Simulation summary

Formula & System & Theory & Remark & ¹¹⁵In NQCC (C_Q) [MHz] \\
\hline
non-crystalline In-Zn oxide of metal composition In:Zn = 2:1 & In atom (bonded to 5 O; 3.47 Å from the defect) at two interstitial H from a split H2 (charge 0; as one H on metal and a hydroxyl; the metals nearest to either H are Zn at 1.6 Å, Zn at 1.7 Å, In at 2.6 Å, Zn at 2.6 Å and In at 2.6 Å) & HSE06 on r2SCAN geometries & such values missed their lab check, which had only other elements; a learned potential made the glass & -111 \\
non-crystalline In-Zn oxide of metal composition In:Zn = 5:1 & In atom (bonded to 5 O at 2.05 to 2.22 Å), pristine, quenched model 7 & HSE06 on r2SCAN geometries & such values missed their lab check, which had only other elements; a learned potential made the glass & -225 \\
non-crystalline In-Ga oxide of metal composition In:Ga = 2:1 & In atom (bonded to 6 O at 2.10 to 2.27 Å), pristine, quenched model 5 & HSE06 on r2SCAN geometries & such values missed their lab check, which had only other elements; a learned potential made the glass & 238 \\